Computed values

Q: What does transition-state theory on r2SCAN+rVV10 (no better than guessing on published processes) give for the initial uptake of Hf(NO3)4 with no inhibitor on pristine Mo(110) compared to a-SiO2 with a surface OH density of 4.1 per nm² (precursor partial pressure 10 Pa) (remark: this method missed its lab check on sticking probabilities; first steps on ideal surfaces, not a film's selectivity; one patch of a glass that a learned potential made; the slab has a lower form; this approach missed its lab check on selectivity; uptake on Mo(110) may be too high)?
A: The orders of magnitude by which uptake on Mo(110) is faster than on SiO2 at 250 °C is 2.6 and the orders of magnitude by which uptake on Mo(110) is faster than on SiO2 at 350 °C is 3.2.